Simulation summary

Calculations on Cu4ZnSn (F-43m) with LDA (remark: doubtful: it includes the strain energy of another functional's geometry) yield an energy of formation of 0.0 eV/atom.